DFT results

formula & space group & case & theory & remark & result \\
\hline
amorphous InGaZnO4 (cooled at 270 K/ps) & - & Ga atom (bonded to 4 O; 3.91 Å from the defect) at an O vacancy holding one H (charge -1; as H on metal; the missing O was bonded to 2 In and 2 Zn; nearest metals Zn at 1.8 Å, In at 2.1 Å, Zn at 2.1 Å, In at 2.4 Å and Ga at 3.3 Å) & DFT-r2SCAN & such values missed their lab check; a learned potential made the glass; it may ionize in a larger cell; metals trap two of the electrons, and in HSE06 such forms are almost never as stable as charge +1 & quadrupole coupling C_Q of ⁷¹Ga 13.9 MHz; field-gradient asymmetry η 0.25 \\
Ga_Zn at the 180° (21-30) domain wall in wurtzite ZnO & - & kinked IDB*, kink spacing 2½ cells, migrating by kink motion, charge state +1, one defect per 89 Å² of wall & HSE06 on r²SCAN+rVV10 geometries & not checked against measurements; uncorrected for its images' field, which can attract the wall & barrier for the wall to step through the defect (easier direction) 0.566 eV; barrier for the wall to step through the defect (harder direction) 0.567 eV; highest overall climb for the wall to pass the defect (easier direction) 0.573 eV; highest overall climb for the wall to pass the defect (harder direction) 0.634 eV \\
adlayer of NiCp on Ni-terminated δ-Ni2Si(100) (axes b < a < c) & - & surface cell area 1.57 nm² & optB88-vdW//rev-vdW-DF2 & not checked against measurements & mean formation energy per adsorbate (5.7 per nm², against Ni(s), CH4(g) and H2(g)) 5.77 eV \\
La at an Ti site in a-TiN & - & average over sites & RPBE on r²SCAN geometries & not checked against measurements; a learned potential made the glass; sites were chosen for an easy hop of the host's atom & barrier to hop into a neighbouring Ti vacancy 0.74 eV \\
TaN(001)/a-HfO2/TaN(001) stack with an interstitial H & - & interface 1, 3.2 Å on the electrode side, density per area 8.0×10¹³ cm⁻² & DFT-HSE06 & one site in one model & Bader charge of the H atom -0.56 e \\
gas-phase silylation RhCp(CO)2 + SiH4 → Rh(SiH3)(CO)2 + CpH & - & - & r²SCAN-D4//ωB97X-D3(BJ) & not checked against measurements; a lower saddle may exist & transition-state enthalpy at 298 K (relative to the separated reactants, singlet path, step 1 of 2) 121.7 kJ/mol \\
AlEt3 adsorbed on 4H-SiC(0001), with one OH on each top Si atom & - & molecular adsorption, coverage 1.02 nm⁻² & HSE06-D3//r²SCAN+rVV10 & not checked against measurements; an idealized termination; counts from the monomer, though the vapour can be largely dimers & adsorption energy (negative if bound) -0.93 eV \\
clean Rh(111) & - & Ta atom (bonded to 5 Cl, and to 3 Rh of the surface) of intact adsorbed TaCl5, 1.01 nm⁻² coverage & r²SCAN ΔSCF on r²SCAN+rVV10 geometries & its lab check passed, but had no case like this; its calibration, in a metal, may not carry over; less sure for a transition metal in a compound & core-level Ta 4f7/2 binding energy (from the Fermi level, calibrated to one measured line) 24.35 eV \\
Mg/O co-substituted wurtzite Al0.75Sc0.25N (4.17% of cation sites Mg, 4.17% of anion sites O) & - & zero pressure, one Al34Sc12Mg2N46O2 SQS, single-domain state & DFT-r2SCAN & not checked against measurements & piezoelectric constant e33 2.26 C/m²; piezoelectric constant e31 -0.73 C/m²; piezoelectric constant e15 -0.27 C/m²; piezoelectric constant e31,f of a clamped film -1.93 C/m² \\
product complex of the gas-phase ligand exchange Pt(MeCp)(CH3)3 + AlI3 → Pt(MeCp)(CH3)2I + Al(CH3)I2 & - & spin multiplicity 1 & r²SCAN-D4//ωB97X-D3(BJ) & not checked against measurements & enthalpy at 298 K relative to the separated reactants -75.2 kJ/mol \\
HF2⁻-mediated Si–N bond breaking in the SiF3-NHSi(OH)3 cluster model of silicon nitride in water & - & 3 additional explicit H₂O, etchant at 1 mol L⁻¹, associative reaction path & ωB97M-V/C-PCM//B3LYP-D4 & this method missed its lab check; ωB97M-V's Si-N barriers are far below those from measured etch rates & Gibbs energy barrier at 25 °C (largest rise from the reactants or any minimum reached first) 29.7 kJ/mol; log10 of the Eyring rate per bond in s⁻¹ (25 °C, 1 mol/L of etchant) 7.6 \\
hydroxylated monoclinic ZrO2(-111), with 4.5 bridging OH per nm² & - & reaction O-H* + Zr(NMe2)4 → O-Zr(NMe2)3* + HNMe2 (Zr(NMe2)4 = tetrakis(dimethylamido)zirconium), 1.33 nm² cell, gas at 10 Pa & transition-state theory on rev-vdW-DF2//r²SCAN+rVV10 & this method missed its lab check on sticking probabilities; a lower path may exist & log10 of the reverse rate constant in s⁻¹ (250 °C) 6.6; log10 of the reaction probability per collision (250 °C) 0.0 \\
gas-phase ion-pair formation e⁻ + SiH(OEt)2 → SiH(OEt)⁻ + OEt⁺ (rearranged) + e⁻ & - & - & B2GP-PLYP-D3(BJ)//ωB97X-D3(BJ) & not checked against measurements & thermochemical threshold energy at 0 K 9.35 eV \\
dissociation of adsorbed AlH(N(CH3)2) into adsorbed AlH and adsorbed N(CH3)2 on Al/Rh-terminated RhAl(110) & - & - & RPBE//rev-vdW-DF2 & this method puts whole depositions too far uphill & reaction energy (each species adsorbed separately) 1.23 eV \\
asymmetric 48.2° grain boundary (5 -7 1)/(-1 -1 1) (Σ15) in L12 Ni3Si & - & - & DFT-r2SCAN & - & radius of the largest interstitial hole, to the nearest nucleus 1.90 Å \\
NH3-induced splitting of the Si–N bond in a water-solvated silicon nitride cluster (Si(OH)3-NHSiH3) & - & 3 additional explicit H₂O, etchant at 1 mol L⁻¹, associative reaction path & ωB97M-V/SMD//B3LYP-D4 & this method missed its lab check & Gibbs energy of the third intermediate relative to the separated reactants (adduct, 25 °C) 48.4 kJ/mol; Gibbs energy of the fourth transition state relative to the separated reactants (Si-N breaks, 25 °C) 69.1 kJ/mol; Gibbs energy of the product complex relative to the separated reactants (25 °C) 35.1 kJ/mol \\
o-hafnium oxide & Pca21, No. 29 & F_O, O site with 3 Hf ligands, mean bond length 2.10 Å, net spin moment 0 μB when the charge is +1 and 1 μB when it is 0 & DFT-r2SCAN & one charge is never the lowest (negative U); such values missed their lab check & relaxation energy (charge +1, from the geometry of charge 0) 1.11 eV; Huang Rhys factor (charge +1, from the geometry of charge 0) 30; effective phonon energy (charge +1, along the +1/0 configuration coordinate) 31 meV; effective phonon energy (charge 0, along the +1/0 configuration coordinate) 26 meV; emission width at 0 K (hole capture at charge 0) 0.55 eV \\
Au at the coincidence interface of Cu(111) with Ru(0001) & - & most stable site, one solute atom per 0.72 nm², matched at 13:12 surface cells, rotated by 16.1°, Ru strained by -2.7% and -2.7% & DFT-r2SCAN & an idealized interface, with no sites tried inside the Ru & shortest Au-Cu distance from the solute 2.56 Å; Bader charge of the Au solute -0.58 e; Voronoi volume of the Au solute 12.4 Å³ \\
the gas-phase dissociative ionization e⁻ + MoF3 → MoF2 + F⁺ + 2 e⁻ & - & - & PBE0-D3(BJ)//ωB97X-D3(BJ) & not checked against measurements & thermochemical threshold energy at 0 K 22.76 eV \\
GaEt3 adsorbed on amorphous Al2O3 with 7.2 OH per nm² & - & molecular adsorption, coverage 0.90 nm⁻² & rev-vdW-DF2//r²SCAN+rVV10 & not checked against measurements; one small patch, and a learned potential made the glass; the surface is metastable, as it has a lower form & adsorption energy (negative if bound) -1.22 eV \\
the gas-phase reaction Si2H6 → SiH3SiH2 + H & - & - & a collision-limit estimate on PBE0-D3(BJ) with Lindemann falloff & not checked against measurements & log10 of an upper bound on the rate constant in s⁻¹ (300 °C, in 100 Pa of N2) -14.7 \\
Mo native oxide, modeled as a-MoO3 with 4.1 OH/nm² & - & reaction O-H* + Ru(EtCp)(NC4H4) → O-Ru(NC4H4)* + EtCpH (Ru(EtCp)(NC4H4) = (ethylcyclopentadienyl)(pyrrolyl)ruthenium), surface cell area 1.46 nm², p = 10 Pa & transition-state theory on optB88-vdW//r²SCAN+rVV10 & r2SCAN+rVV10 missed its lab check on sticking probabilities; one patch of a glass that a learned potential made; with estimated vibrations & log10 of the rate constant of the reaction from the adsorbed state in s⁻¹ (250 °C) -1.2 \\
amorphous HfO2/amorphous SiO2 heterostructure & - & Si atom (bonded to 4 O at 1.61 to 1.64 Å; 5.6 Å from the defect's centre; 5.3 Å into the amorphous SiO2 from the interface) at interstitial H (charge -1; 3.0 Å into the amorphous SiO2 from the interface) in a stack & HSE06 ΔSCF & atoms' shifts narrowly missed their lab check; one small model of the interface; includes a wider rearrangement of the stack; the frozen core made Si's shifts 12% too large in test molecules & core-level Si 2p binding-energy shift (relative to the same atom without the defect) -0.01 eV \\
V_O with 2 added H near the a-Al2O3/a-InGa3Zn2O8 interface & - & d_int = 0.8 Å (in a-InGa3Zn2O8, from interface #2) & TASK & one site in one model; the glass itself may hold the carrier; the passivant doesn't stay bonded at the defect; an unsure charge correction; the same calculation in HSE06 missed its lab check & transition level above valence band of amorphous InGa3Zn2O8 (+4/+2) 2.06 eV \\
a single Ru adatom on two layers of pseudomorphic Cu on Co(0001) & - & - & transition-state theory on RPBE & not checked against measurements; the added element's arrangement is assumed; only a scale, as the barrier is under 3 kT & rate per path of hopping in the easiest direction (25 °C) 2.5e+11 s⁻¹; rate per path of hopping in the easiest direction (100 °C) 3.8e+11 s⁻¹; rate per path of hopping in the easiest direction (250 °C) 5.9e+11 s⁻¹; rate per path of hopping in the easiest direction (400 °C) 7.6e+11 s⁻¹ \\
reaction SiOI2(g) → SiI2(g) + O(g) & - & - & r²SCAN-D4//ωB97X-D3(BJ) & not checked against measurements & bond dissociation energy at 0 K 5.64 eV \\
Cr–Ta pair (neutral atoms, isolated) & - & energies in the center-of-mass system, collision at zero impact parameter, lowest state found & scalar-relativistic Hartree-Fock & not checked against measurements; lacks spin-orbit coupling, which matters here & distance of closest approach (at 3 eV) 1.959 Å; distance of closest approach (at 10 eV) 1.587 Å; distance of closest approach (at 30 eV) 1.308 Å; distance of closest approach (at 100 eV) 1.049 Å \\
amorphous indium zinc oxide with an atomic In:Zn ratio of 1:3 & - & In atom (bonded to 5 O at 2.12 to 2.24 Å), defect-free, melt-quenched sample 4 & DFT-r2SCAN & such values missed their lab check, which had only other elements; a learned potential made the glass; the sign means little, as η is near 1 & quadrupole coupling C_Q of ¹¹⁵In -158 MHz; field-gradient asymmetry η 0.94 \\
diamond cubic Si & Fd-3m & interstitial Tc, in its lowest form at each charge & DFT-HSE06 & - & lowest principal value of the elastic dipole (positive if it expands the crystal) (charge 0) -0.2 eV; middle principal value of the elastic dipole (positive if it expands the crystal) (charge 0) 1.1 eV; highest principal value of the elastic dipole (positive if it expands the crystal) (charge 0) 1.1 eV \\
gaseous tetrakis(diethylamido)titanium (Ti(NEt2)4) & - & N atom (bonded to 2 C and Ti; one of 4 alike), in the isolated-molecule limit & HSE06 ΔSCF on r²SCAN+rVV10 geometries & - & core-level N 1s binding energy (from the vacuum level, calibrated to one measured line) 402.50 eV; core-level N 1s binding-energy shift (relative to N bonded to 3 H in gaseous NH3) -3.02 eV \\
(111) surface of CaF2 & - & reaction Ca* + 2 F* + NH3(g) → Ca vacancy + CaF2(NH3)(g) at a top Ca atom (originally bonded to 7 F), 1.52 nm² surface cell & rev-vdW-DF2//r²SCAN+rVV10 & not checked against measurements & overall reaction energy per atom removed 5.02 eV \\
aqueous cleavage of the Zn-O bond of Zn(OH)(H2O)2-OIn(OH)2(H2O) (a cluster model of an oxide of In, Ga, Zn or Sn, such as IGZO or ITO) by acid hydrolysis with H3O⁺ & - & 3 additional explicit water molecules, 1 M etchant, hydrolysis & ωB97M-V/SMD//B3LYP-D4 & this method missed its lab check; the metal has fewer neighbors than in many solids, so may react far more easily than its film; the metal may hold too few waters; ωB97M-V's barriers on metals are below measured ones; forms with a further bridge, which can be much lower, were left out & gas-phase electronic part of the Gibbs energy barrier at 25 °C 34.1 kJ/mol; continuum solvation part of the Gibbs energy barrier at 25 °C -8.0 kJ/mol; zero-point part of the Gibbs energy barrier at 25 °C 1.9 kJ/mol; thermal enthalpy part of the Gibbs energy barrier at 25 °C -4.0 kJ/mol; entropic (-TΔS) part of the Gibbs energy barrier at 25 °C 7.9 kJ/mol \\